{"compound": "copper scandium aluminum oxide (Cu₂ScAlO₄)", "space_group": "No. 166", "method": "SevenNet-l3i5 (machine-learned potential)", "enthalpy of formation [eV atom⁻¹]": -2.2}
{"compound": "Hf-Au compound HfAu₄", "space_group": "No. 87", "method": "r2SCAN", "enthalpy of formation [eV atom⁻¹]": -0.4}
{"compound": "silver gold gallium telluride (AgAuGa₂Te₈)", "space_group": "No. 2", "method": "OFR2", "remark": "doubtful: it includes the strain energy of another functional's geometry", "enthalpy of formation [eV atom⁻¹]": -0.1}
{"compound": "W-Ir-Pt compound W₂IrPt", "space_group": "No. 47", "method": "MACE-MPA-0 (machine-learned potential)", "enthalpy of formation [eV atom⁻¹]": -0.3}